Simulation summary

## HfFeP (space group Pnma), (101) face
r²SCAN results
electron work function: 3.57 eV

## InAlSe2 (space group I4/mcm)
r2SCAN+rVV10 results
volume: 25.3 A^3/atom

## Li2HgSnTe4 (space group Pmn21)
G0W0 with spin-orbit coupling results
computed energy gap: 1.48 eV

## NbSiO4 (space group I41/amd)
r²SCAN results
theoretical density: 4.80 g/cm3
decomposition energy ΔEd (compound minus competing phases): 101 meV atom⁻¹
cohesive energy Ec: 6.55 eV atom⁻¹

## Cu2SiO3 (space group P21)
r²SCAN results
theoretical density: 3.99 g/cm3
decomposition energy ΔEd (compound minus competing phases): 59 meV atom⁻¹
cohesive energy Ec: 5.21 eV atom⁻¹

## Sr2HfS3 (space group P63/mmc)
r2SCAN+rVV10 results
bulk modulus K: 81 GPa

## Pb6S5 (space group C2/m)
r2SCAN+rVV10 results
bulk modulus K: 48 GPa

## ScNiSb (space group F-43m), (211) surface, no spin
r²SCAN results
remark: perhaps lowered by a distortion
specific surface energy: 0.35 J/m2

## LiBeBi (space group P63mc)
r2SCAN+rVV10 results
magnetization M: 0.00 Bohr magnetons per atom

## NaAl(CO3)2 (space group R-3)
r²SCAN results
volume: 9.7 A^3/atom

## KCN (space group C2)
r²SCAN results
volume: 18.3 A^3/atom

## InGeSb (space group Pmn21)
r2SCAN+rVV10 results
G: 28 GPa
Young's modulus E: 70 GPa

## Te2SO3 (space group P-6m2)
r2SCAN+rVV10 results
remark: the magnetic order is undecided
largest site-resolved magnetic moment: 0.07 μ_B
magnetization: 0.02 T
absolute spin polarisation at the Fermi level: 42 %
lowest energy among non-FM spin configurations, referenced to FM: 3 meV per magnetic atom

## ZrNb2Fe5 (space group R3m)
r²SCAN results
largest site-resolved magnetic moment: 2.55 μ_B
magnetization: 1.01 T
absolute spin polarisation at the Fermi level: 28 %
lowest energy among non-FM spin configurations, referenced to FM: 33 meV per magnetic atom

## V3PdAu2 (space group Pmmn)
r²SCAN results
formation enthalpy: -0.12 eV atom⁻¹

## BeGaSiP3 (space group P21)
r2SCAN+rVV10 results
volume: 17.7 A^3/atom